Compound, System, Theory, Remark, Result
alpha-quartz SiO2, yttrium atom occupying a silicon lattice site, r2SCAN with HSE06 band edges + a polaron self-interaction correction, a charge may not be stable; this method missed its lab check on levels, zero-phonon transition energy for electron capture by the q = 0 defect 4.98 eV; Franck–Condon relaxation energy on electron trapping by the 0 charge state 2.41 eV; avg. phonon energy (e⁻ capture at q = 0) 60 meV; classical ΔEb for nonradiative electron capture at charge 0 0.69 eV; FWHM at 300 K of the luminescence from electron capture by a centre of charge 0 0.99 eV
P21/c monoclinic Hf0.5Zr0.5O2 with 3.12% Ga and 3.12% Sc cation-site substitution and 1.56% compensating O-site vacancies, "fully relaxed Hf15Zr15GaScO63 supercell, one special quasi-random structure", PBEsol, not checked against measurements, energy relative to the polar orthorhombic Pca2_1 phase -54.4 meV per formula unit
aminated monoclinic HfO2(001) with bridging NH2 and OH densities of 3.8 and 3.8 nm⁻², "etch step *Hf + *OH + HF(g) + NH3(g) → *Hf-F + H2O(g) + NH3(g) (HF turning OH into H2O, with NH3 as the proton's relay), 1.06 nm² supercell", r2SCAN+rVV10, "not checked against measurements; other bonds change too; the surface is metastable, as it has a lower form", "reaction energy ΔE = E(separated products) − E(separated reactants) -0.32 eV; energy of reaction from the isolated reactants to the adsorbed products, without desorption -1.90 eV; E_des,total (both gaseous products) 1.58 eV"
free-standing (110) film of 16 cation layers cut from zinc blende (F-43m) GaN, "4.5 x 4.5 x 4.5 Å reference cell for hkl, uncovered surfaces", r2SCAN+rVV10, not checked against measurements, surface excess stress parallel to the cell edge of length 3.18 Å (positive values indicate tension) -1.02 N/m; diagonal component of the surface stress tensor perpendicular to the 3.18 Å lattice vector (tension taken as positive) -0.20 N/m; absolute shear surface stress along the 3.18 Å lattice vector 0.00 N/m
zinc blende GaN with Sc on 25% of the cation sites, "stress-free, one quasi-random Ga36Sc12N48 cell", r2SCAN, not checked against measurements, energy referenced to the wurtzite polymorph 60.8 meV per formula unit
freestanding anatase (I41/amd) TiO2 (100) slab with 7 cation layers, clean surface, PBEsol on r2SCAN+rVV10 geometries, not checked against measurements; these methods wrongly put other TiO2 phases below rutile, energy difference ΔE relative to the bulk tetragonal rutile (P42/mnm) phase 170.7 meV per cation; ΔE_bulk of the parent crystal vs. rutile (P42/mnm) -63.4 meV per cation
Si3Ge (P-4m2) with B on 3.12% of the Ge sites (3.8×10²⁰ cm⁻³), "ordered alloy, periodic array of neutral dopants, at the undoped r2SCAN lattice, no spin-orbit coupling", LAK on r2SCAN geometries, not checked against measurements, "rms hole–defect scattering matrix element of the dopant multiplied by supercell volume Ω, for q = 0.49 Å⁻¹ at 0.25 eV from the valence band maximum 16 eV Å³"
CH2CHCCH/Ru(10-11) adsorption system, -, rev-vdW-DF2, -, change in zero-point vibrational energy (ZPVE) upon adsorption -0.03 eV; net QTAIM charge on the adsorbate -0.78 e; ΔΦ_ads at an area of 0.93 nm² per adsorbate -0.57 eV; largest harmonic frequency of the adsorbed species 3004 cm-1
"Si0.5Ge0.5(100)-(2×1), with one H on each dimer atom", "etch step (*Ge)2(*SiH)Ge(OH) + H2O(g) + H2O(g) → (*Ge)2Ge(OH)2 + *SiH2 + H2O(g) (H2O breaking the Ge-Si dimer bond, with a second H2O as the proton's relay), 1.22 nm² supercell", ωB97M-V//r2SCAN+rVV10, r2SCAN+rVV10 missed its lab check on barriers; a higher saddle may lie on the way; a lower path may exist; one random arrangement of the alloy; the saddle covers only part of the step, Ea from the adsorbed state 1.56 eV; transition state energy with respect to the separated reactants 0.70 eV; reverse barrier from the adsorbed products 1.42 eV
gas-phase dissociative ionization e⁻ + SiPh(OMe) → Si(OMe) + Ph⁺ + 2 e⁻, -, B2GP-PLYP-D3(BJ)//ωB97X-D3(BJ), not checked against measurements, thermochemical onset at 0 K 11.88 eV
a-In–Ga–Zn–O with cation ratio In:Ga:Zn = 1:1:4, "In atom (bonded to 5 O; 3.75 Å from the defect) at an O vacancy holding one H (charge +1; as H on metal; the missing O was bonded to 4 Zn; nearest metals Zn at 2.1 Å, Zn at 2.3 Å, Zn at 2.4 Å, Zn at 2.6 Å and Zn at 3.3 Å)", HSE06 on r2SCAN geometries, "such values missed their lab check, which had only other elements; a learned potential made the glass; includes a lasting rearrangement of the glass", indium-115 quadrupolar coupling C_Q -225 MHz
gas-phase ion-pair formation e⁻ + P(vinyl) → P⁻ + C2H3⁺ + e⁻, -, PBE0-D3(BJ)//ωB97X-D3(BJ), not checked against measurements, thermochemical onset at 0 K 11.57 eV
non-crystalline In-Ga oxide of metal composition In:Ga = 2:1, "O atom (neighbours In at 2.08 Å (which has 5 O), In at 2.16 Å (5 O), In at 2.17 Å (7 O), In at 2.38 Å (7 O); 2.75 Å from the defect) at an O vacancy (charge +1; the missing O was bonded to 4 In; nearest metals In at 1.9 Å, In at 2.1 Å, In at 2.3 Å, In at 2.5 Å and Ga at 3.4 Å)", r2SCAN, a learned potential made the glass; it may ionize in a larger cell; this form is never the stable one in HSE06, s-orbital spin population in the atom's PAW sphere 0.004 electrons; p-projected spin density integrated over the atomic PAW sphere 0.032 electrons
an isolated pair of neutral Nb and La atoms, "lowest electronic state found, positive if the La end is positive", scalar-relativistic r2SCAN, -, dipole moment with the atoms 1.4 Å apart 1.13 D; dipole moment with the atoms 1.5 Å apart 1.13 D; dipole moment with the atoms 1.6 Å apart 1.12 D; dipole moment with the atoms 1.8 Å apart 1.43 D; dipole moment with the atoms 2 Å apart 2.11 D; dipole moment with the atoms 2.2 Å apart 3.78 D
Te + Bi system (two neutral atoms in free space), "classical trajectories on the repulsive branch of the lowest potential curve found, at the stated c.m. energy", scalar-relativistic ωB97M-V, not checked against measurements, transport cross-section σtr at E = 100 eV 6.25 Å²; transport cross-section σtr at E = 300 eV 4.08 Å²; transport cross-section σtr at E = 1000 eV 2.38 Å²; transport cross-section σtr at E = 3000 eV 1.32 Å²
water-induced Si–Si bond scission in the Si(SiH3)2(OH)-SiH3 cluster model of silicon in aqueous solution, "no further explicit waters, etchant at 1 mol/L, direct path with no adduct", PBE0-D3(BJ)/SMD//B3LYP-D4, this method missed its lab check; a structure keeps a stray imaginary mode, complexation free energy at 25 °C (reactant complex minus separated reactants) 4.9 kJ/mol